DFT results

crystal	system	functional	remark	lowest Hirshfeld spin population on one diethylamido ligand	highest Hirshfeld spin population on one diethylamido ligand
gaseous Ta(NtBu)(NEt2)3⁻	doublet, anion of: (tert-butylimido)tris(diethylamido)tantalum (TBTDET)	ωB97X-D3(BJ)	the ion is at best metastable	0.04	0.10